IGZO (P2/m), O_{i}, Ga and Zn ordered in rows, charge -2, atom: O with 1 Ga at 1.87 Å, 3 Zn at 1.97 to 2.19 Å and 1 O at 2.42 Å, part of the defect; HSE06 ΔSCF on r²SCAN geometries (remark: such values missed their lab check); O 1s binding energy minus its site-averaged value in the defect-free lattice -2.26 eV
methylated amorphous SiO2 with 2.8 Si-CH3/nm² and 1.4 OH/nm² (model of SiOCH), HfCl4 adsorbed on a full inhibitor layer of acetic acid (bound by AcOH + OH* → C2H3O2* + H2O; 0.7 per nm²), 1.45 nm² cell, gas at 10 Pa; transition-state theory on ωB97M-V//r²SCAN+rVV10 (remark: not checked against measurements; one patch of a glass that a learned potential made; the slab may have a lower form; with estimated vibrations); lg θ_eq for molecular adsorption at 250 °C, with no reactions considered -2.8